Computed values

With HSE06, we obtain for a chlorine substitutional on oxygen (site 3 of 3) in Lu<sub>2</sub>Ge<sub>2</sub>O<sub>7</sub> (lutetium pyrogermanate) (C2/m, monoclinic) (site fraction 1/21) a substitution energy of 3.98 eV.

Calculations on a rhodium substitutional on hafnium in HfSe<sub>3</sub> (hafnium triselenide) (P2<sub>1</sub>/m, monoclinic) (site fraction 1/8) with r2SCAN+D3(BJ) yield a substitution energy of 4.99 eV.

With r2SCAN, we obtain for Al substituting for Si (next to 1 Ir, 7 Nb and 1 Si) in Nb2IrSi2 (C2/m) (1 in 12) a substitution energy of 0.65 eV.

Calculations on a rhenium substitutional on tungsten in W<sub>2</sub>Ta<sub>3</sub> (I4/mmm, tetragonal) (site fraction 1/10) with PBEsol yield a substitution energy of -0.81 eV.

With SevenNet-0 (machine-learned potential), we obtain for a gallium substitutional on silicon in orthorhombic barium orthosilicate (site fraction 1/4) a substitution energy of 5.41 eV.

With PBEsol, we obtain for Cu substituting for Pd (next to 8 Pd and 4 Te) in Pd5Au2Te (C2/m) (1 in 20) a substitution energy of -0.01 eV.

Calculations on Te substituting for Se in Sc5Se4 (I4/m) (1 in 12) with r2SCAN yield a substitution energy of 0.94 eV.

Calculations on a selenium substitutional on carbon in MAX-phase GaMo<sub>2</sub>C (site fraction 1/8) with vdW-DF2 yield a substitution energy of 2.46 eV.

Calculations on Bi substituting for Se (site 2 of 6) in HfZr3Se6Te2 (P3m1) (1 in 18) with HSE06+D3(BJ) (remark: doubtful: it includes the strain energy of another functional's geometry) yield a substitution energy of 2.91 eV.

Calculations on Sr substituting for Ba in Ba2CaF6 (Immm) (1 in 8) with MACE-MPA-0 (machine-learned potential) yield a substitution energy of -0.24 eV.

With r2SCAN, we obtain for Sc substituting for Ta (12-fold site) in Ta3B2 (P4/mbm) (1 in 18) a substitution energy of 1.33 eV.

Calculations on Cd substituting for Bi in Bi2Pt2O7 (Fd-3m) (1 in 8) with r2SCAN yield a substitution energy of -0.44 eV.

With HSE06, we obtain for Zn substituting for Pd (site 1 of 3) in Pd3Ni5Ge4 (Pm) (1 in 6) a substitution energy of 0.75 eV.

With HSE06, we obtain for a copper substitutional on gold (site 1 of 3) in Ga<sub>3</sub>Au<sub>4</sub>La<sub>2</sub>Si (C222, orthorhombic) (site fraction 1/12) a substitution energy of 0.59 eV.

Calculations on an iron substitutional on chromium in Pt<sub>6</sub>CrNb (P4/mmm, tetragonal) (site fraction 1/4) with HSE06 (remark: doubtful: it includes the strain energy of another functional's geometry) yield a substitution energy of -0.08 eV.

Calculations on Ga substituting for Sn in Pd2CuSn (P4/mmm) (1 in 8) with HSE06 yield a substitution energy of -0.26 eV.